According to DFT-r2SCAN, TiMn2Ga in Fm-3m (remark: doubtful) has a bulk modulus of 88 GPa.

According to DFT (LDA), Cu3BiTe4 in #121 has a density of states within about 0.2 eV of the Fermi level of 0.578 states/eV per atom.